{"compound": "the gas-phase ion-pair formation e⁻ + SiH3(NMe2) → SiH3⁻ + NMe2⁺ + e⁻", "method": "PBE0-D3(BJ)//ωB97X-D3(BJ)", "remark": "not checked against measurements; a ground state's spin is unsure; the ion is taken intact, though it has a lower isomer", "thermochemical threshold energy at 0 K [eV]": 10.97}